r²SCAN gives the (1 0 0) face of tetragonal Cs2NiBr5 [I4mm] (11.3 Å thick film) a CBM depth below vacuum of 5.73 eV. r²SCAN predicts that Li on the Sc site in B1 ScS (doped with 25% lithium) has a unit-cell edge length a of 5.199 Å, an average of the 6 shortest interatomic distances from the doping site of 2.600 Å and a volume change per atom of -1.039 %. DD-RSH-CAM gives Pd on the Zn site (site 3 of 3) in 6H-ZnS (1 out of 18) (remark: doubtful: the moment doesn't fit the electron count, so bands are partly filled on this k-mesh) a computed maximum bandgap in the neighbourhood of the Fermi energy of 1.380 eV, a computed E_gap (HOMO-LUMO) of 0.000 eV, a net μ_spin per cell of 1 μB and a largest on-site spin moment of 0.669 μB. As measured, undoped ZnS (6H, P63mc) has a band gap of 3.84 eV. r²SCAN predicts that the (001) surface of MgIr2O6 [P42/mnm] (18.5 Å film) has a work function of 5.93 eV. PBEsol predicts that the (001) surface of KSmF4 [Pnma] (7.7 Å film) has a net magnetization of 0.83 μ_B/atom. HLE17 predicts that the (110) surface of Ta4Ir [I4/m] (10.1 Å film) has a DOS within ~0.2 eV of E_F of 1.192 states/eV per atom. PBEsol gives a neutral Ni vacancy defect in monoclinic Hf2ZrNi4Si4 [C2/m] (33-atom cell, chemical potentials of the pure elements) a defect formation enthalpy ΔH_f of 2.23 eV. r²SCAN predicts that the (1 1 0) face of tetragonal MnPdGa2 [P4/mmm] (3.9 Å thick film) has a work function of 4.57 eV. HSE06+D3 predicts that NbV3O10 [Pm] (remark: doubtful: the cell and its end members may not have kept one structure) has an E_mix (ref. V2O5 and Nb2O5, both Pmmn) of 18.84 meV atom⁻¹. HSEsol+SOC gives the (1 1 0) face of tetragonal Ta5Ru [P4/mmm] (4.5 Å thick film) (remark: doubtful: it includes the strain energy of another functional's geometry) a surface formation energy of 3.00 J/m2. PBEsol predicts that the (11-20) surface of ScInAl [P-6m2] (13.9 Å film) has a DOS within ~0.2 eV of E_F of 0.515 states/eV per atom. r²SCAN gives the (1 1 0) face of B2 FeSi (13.5 Å thick film) a work function of 4.97 eV. r²SCAN predicts that a neutral Sr vacancy (10-fold site) in Sr2OPo [P4/nmm] (32-atom cell, from the pure elements) has a defect formation enthalpy ΔH_f of 5.87 eV. HSE06 gives the (1 0 0) face of monoclinic Ag5Sn [C2/m] (9.5 Å thick film) (remark: doubtful: it includes the strain energy of another functional's geometry) a surface formation energy of 0.68 J/m2. HSE06 gives triclinic Ni2BrCl3 [P1] a computed bandgap energy of 2.38 eV. PBEsol predicts that orthorhombic BeHg3Te2S2 [Cmm2] has a mass density of 7.345 g cm⁻³, a mean nearest-neighbour distance of 2.387 Å, a unit-cell edge length a of 8.369 Å, a b of 8.567 Å, a lattice parameter c of 5.866 Å and an average nearest-neighbor distance for tellurium atoms of 2.488 Å. r²SCAN predicts that the (11-20) face of rhombohedral Ni3Fe [R-3m] (6.2 Å thick film) has a work function of 4.20 eV. optB88-vdW gives A15 Ta3Sn a DOS within ~0.4 eV of E_F of 1.007 states/eV per atom. HSE12s gives the (1 0 1) face of tetragonal Sc4ZrNi5 [P4/mmm] (6.1 Å thick film) (remark: doubtful: it includes the strain energy of another functional's geometry) a surface formation energy of 1.77 J/m2. PBEsol gives the (0 1 0) face of monoclinic Ca2Cu2Ga [C2/c] (5.6 Å thick film) a work function of 2.93 eV. r²SCAN+SOC gives the (1 0 0) face of tetragonal BaPd2SnSb [P4/nmm] (4.7 Å thick film) (remark: doubtful: it includes the strain energy of another functional's geometry) a surface formation energy of 0.70 J/m2. PBEsol predicts that Cs2Rb2TeSe [Imma] (remark: doubtful) has a directional harmonic mean hole mass ⟨1/m_h*⟩⁻¹ of 2.154 mₑ. HSE06 predicts that the (1 0 0) face of tetragonal SrNi2Si2N [I4/mmm] (5.7 Å thick film) has a computed bandgap energy of 0.00 eV. TM gives rhombohedral PtAg4 [R-3m] a DOS within ~0.4 eV of E_F of 0.334 states/eV per atom.